1. Cu2S (R-3m): r2SCAN energy above hull 76 meV/atom, cohesive energy 3.73 eV/atom, density 4.40 g/cm³; vs measured: Cu2S (chalcocite, P21/c): density = 5.6 g/cm³ (293 K); Cu2S (phase not stated): cohesive energy = 3.55 eV per atom (heats of formation)
2. triclinic C13H11FeNO (P-1, #2): HSE06 computed least direct gap 4.21 eV, computed band gap with spin-orbit coupling 4.18 eV